Calculated properties

According to HSE06, Ge on Al's site next to Si on Al's site in wurtzite AlN in P63mc (charge +1, spin 1/2, about Cs symmetry, nucleus: Al with 4 N at 1.88 to 1.90 Å, 6.21 Å from the atom with the most spin, mean of 2 alike) (remark: this charge is never the stable one; rough, as it's sensitive to the k-mesh; the isotropic part lacks core polarization) has an isotropic component of the aluminum-27 hyperfine interaction of 9.34 MHz and a b(²⁷Al) = (A_∥ − A_iso)/2 of 0.18 MHz.

At the PBEsol on HSE06 geometries level, the (C_O–Zn_Al) defect complex in alpha-Al2O3 in R-3c (charge 0, spin 1/2, about C1 symmetry, nucleus: Al with 6 O at 1.83 to 1.98 Å, 2.89 Å from the atom with the most spin) (remark: this charge is never the stable one; the isotropic part lacks core polarization) shows an isotropic component of the aluminum-27 hyperfine interaction of 24.0 MHz and a b(²⁷Al) = (A_∥ − A_iso)/2 of 1.80 MHz.